Formula; Space group; System; Method; Remark; Result; lab value
quartz-type BAsO4; P3121; free carriers (electrons); HSE06 + spin-orbit coupling; -; Seebeck coefficient at 300 K (doping 1e+21 per cm³) -14 μV/K; -
MoPd12Ga3; P4/mmm; -; r2SCAN + spin-orbit coupling; -; "orbital moments (spins along c, Mo) -0.001 μB; orbital moments (spins along a, Mo) -0.003 μB"; -
HfZr2Au4Sn4; I-42m; Au-197 Moessbauer spectrometry; r²SCAN; -; "quadrupole splitting (Au) 0.68 mm/s; field gradient Vzz (Au) 6.18 ×10²¹ V/m²; field gradient's asymmetry (Au) 0.49"; -
LiI; Fm-3m; -; r²SCAN; -; TO phonon at Γ 125 cm⁻¹; zone-centre TO phonon = 144 cm⁻¹ (NaCl structure)
Sr2ZnRhO6; P21/c; at a temperature of 300 K; r²SCAN; -; "frequency below which heat is carried (50%) 62 cm-1; frequency below which heat is carried (90%) 471 cm-1"; -
C2/c Nb2O5(100)/R3m Sb2TeSe2(0001); -; -; r2SCAN+rVV10; -; interface dipole 0.38 eV; -
Hf2Fe3Co; R-3m; -; r2SCAN + spin-orbit coupling; -; "orbital moments (spins along c, Hf) -0.036 μB; orbital moments (spins along c, Fe) 0.050 μB; orbital moments (spins along a, Hf) -0.039 μB"; -
AsSe2; C2/m; -; r2SCAN + spin-orbit coupling; The undoped crystal's own electrons and holes change the coefficient by 10 μV/K or more up to 10¹⁹ per cm³ at 900 K, and the second set's often at heavier doping and lower temperature too. Those values hang on the gap, and on giving electrons and holes the same relaxation time. r2SCAN usually makes a gap too narrow. HSE06 gives these bands a gap of 1.06 eV; "undoped Seebeck coefficient (best conducting, 600 K) 68 μV/K; undoped Seebeck coefficient (best conducting, 900 K) 38 μV/K"; -
In3Sn2; R-3m; -; r²SCAN; -; energy above hull 111 meV/atom; -
orthorhombic YF3; Pnma; Ti on Y's site, in the growth that favours it most; r2SCAN with HSE06 band edges; further charges may be stable; formation energy with Fermi level at valence band top (charge 0) 0.92 eV; -
BiSc2OsO8; Cmmm; -; r2SCAN shifted to the HSE06 gap; -; refractive index at 589 nm 3.09; -
Ti2Pd3Pt; Cmmm; -; r²SCAN; -; "field gradient Vzz (Pt) -9.98 ×10²¹ V/m²; field gradient's asymmetry (Pt) 0.34"; -